Calculated properties

## Ga5As4Sb in R3m, no. 160, on the lattice of In5As4Sb
HSE06 hybrid DFT results
theoretical band gap Eg: 0.0 eV

## Al5PAs4 in R3m
HISS results
theoretical band gap Eg: 2.4 eV